Compound, Space group, Case, Theory, Result
FeCoB2, P21/m, +4.5% uniaxial strain along [001], GGA-PBEsol, longest distance from Co to its first shell of neighbours 2.150 Å; mean transverse strain -1.412 %
Co3Cu3Sn2, Pmm2, -, GGA-PBEsol, longest distance from Co to its first shell of neighbours 2.792 Å
Co2 Fe3 Rh1, "Pmma, #51", uniaxial strain ∥ [001]: -0.8%, GGA-PBE, longest distance from Co to its first shell of neighbours 2.917 Å; mean transverse strain 0.326 %
Co1 Pd1, "Pmmn, #59", -0.75% (010) biaxial strain, GGA-PBEsol, longest distance from Co to its first shell of neighbours 2.880 Å; strain normal to the (010) plane 1.135 %
Co1 Ni3 Si8, "Cmmm, #65", -, GGA-PBE, longest distance from Co to its first shell of neighbours 2.322 Å
Lu2CoRu5B4, Cmmm, +1% biaxial strain in the (010) plane, GGA-PBEsol, longest distance from Co to its first shell of neighbours 2.109 Å; strain normal to the (010) plane -0.905 %
Co2 Si2 Ti1 V1, "Pmc2_1, #26", -, GGA-PBE, longest distance from Co to its first shell of neighbours 2.815 Å
Al1 Co1 Mo1 Ti1, "Pmmm, #47", +3% (010) biaxial strain, GGA-PBE, longest distance from Co to its first shell of neighbours 3.301 Å; strain normal to the (010) plane -2.711 %
Co1 Ru1, "C2/m, #12", uniaxial strain ∥ [010]: +2.25%, GGA-PBE, longest distance from Co to its first shell of neighbours 2.707 Å; mean transverse strain -0.641 %
Co1 Mn2 Ni1 P2, "Pmn2_1, #31", +3% (001) biaxial strain, GGA-PBEsol, longest distance from Co to its first shell of neighbours 2.748 Å; strain normal to the (001) plane -2.051 %
Co4 Fe9 Mn3, "Pmmm, #47", uniaxial strain ∥ [001]: +0.75%, GGA-PBE, longest distance from Co to its first shell of neighbours 2.462 Å; mean transverse strain -0.271 %
Ag2 Co1 Cu1, "Pmm2, #25", pressure: 3 GPa, GGA-PBEsol, longest distance from Co to its first shell of neighbours 2.767 Å; change in volume -1.962 %